Simulation summary

Calculations on a loss peak (mostly the O-H stretch of OH bonded to Hf; the lower in wavenumber of 2 such) in the infrared difference spectrum (after less before, reacting groups only, field normal to the surface, 20 cm-1 line width) of the step Hf-O-H* + HfCl4 → Hf-O-HfCl3* + HCl (earlier: HfCl4 binds at O-H and loses Cl as HCl, then H2O replaces the grafted group's Cl with OH, releasing HCl (three times)) on OH-terminated α-cristobalite SiO2(101) with 4.9 single Si-OH groups per nm² (1.6 nm² cell) with r2SCAN+rVV10 (remark: not checked against measurements; the product may have lower forms) yield an infrared (IR) absorption intensity lost per simulation cell, as for one line of the same height of 18 km/mol.